NbRu2Al in P4/mmm, No. 123, (110)-oriented surface, film thickness 8.8 Å
functional: DFT (PBE)
surface energy γ: 2.22 J m⁻²

ScInO3 in R3c, (11-20) surface, 8.1 Å film
functional: BLYP
conduction band minimum below the vacuum level: 4.09 eV

orthorhombic MgGeN2 in Pna21, No. 33, (100)-oriented surface, film thickness 11.0 Å
functional: HSE03
VBM depth below vacuum: 5.47 eV

Ga4PAs2Sb in I-4, Ge substituting for Sb, 1 in 4
functional: DFT (PBEsol)
lattice parameter along the a axis: 5.678 angstrom
lattice constant c: 11.42 angstrom
mean dopant-site bond length (CN = 4): 2.426 angstrom
ΔV/V (per-atom volumes): -1.419 %

ZrRuNiSi2 in I-4m2, No. 119, (100)-oriented surface, film thickness 3.8 Å
functional: DFT (PBE)
surface energy γ: 2.02 J m⁻²

CrTiHfN3 in I4mm
functional: PET-OMat-S (machine-learned potential)
formation energy per atom: -1.34 eV atom⁻¹

W3MoSe4Te4 in Pm, neutral Mo-on-W antisite (next to 2 Se, 4 Te and 2 W), 24-atom cell, from the pure elements
functional: r2SCAN meta-GGA
remark: doubtful: it includes the strain energy of another functional's geometry
defect formation energy: -0.51 eV

ordered BiTa0.5Nb0.5Se4, free-standing 2D crystal
functional: DFT (PBE)
remark: doubtful: it includes the strain energy of another functional's geometry
formation energy per atom: -0.48 eV atom⁻¹

Mg3Zn3TeSe5 in P31m, No. 157
functional: DFT (PBEsol)
longitudinal wave velocity of the polycrystalline aggregate: 4.208 km/s
transverse acoustic velocity vT in polycrystalline form: 2.043 km/s
elastic-constant Debye temperature TD: 233.1 K

Nb2WCN2 in Amm2, No. 38, (010)-oriented surface, film thickness 4.4 Å
functional: DFT (PBEsol)
average nearest-neighbor distance ⟨dNN⟩: 2.091 angstrom
slab thickness between the outermost nuclei: 2.845 angstrom
min. internuclear distance: 2.019 angstrom

CrSi in P213, (001) surface, 4.5 Å film
functional: WC
remark: doubtful
vacuum work function: 4.64 eV
observed: CrSi (P213): work function 3.47 eV (298 K)

HfSSe in P3m1, No. 156
functional: HSE06@PBE
calculated band gap: 1.35 eV

epsilon-Fe, (10-10)-oriented surface, film thickness 4.3 Å
functional: DFT (PBE)
remark: doubtful
average nearest-neighbor distance ⟨dNN⟩: 2.347 angstrom
slab thickness between the outermost nuclei: 2.550 angstrom
min. internuclear distance: 2.347 angstrom

CdHgTe2 in Cm
functional: r²SCAN+D3(BJ)
remark: doubtful: it includes the strain energy of another functional's geometry
formation energy per atom: -0.35 eV atom⁻¹

Sc2O3 in R-3c, No. 167, (10-11)-oriented surface, film thickness 4.4 Å
functional: DFT (PBE)
calculated band gap: 3.05 eV
observed: bulk Sc2O3 (cubic, Ia-3): band gap 6.0 eV

ordered Hf0.5Zr0.5O2 in I-4m2, No. 119, fluorine dopant on an oxygen site (next to 1 Hf and 2 Zr), dopant: F, 25%
functional: DFT (PBE)
remark: doubtful: the moment doesn't fit the electron count, so bands are partly filled on this k-mesh
net μ_spin per cell: 0.862 μB
maximum local spin moment: 0.671 μB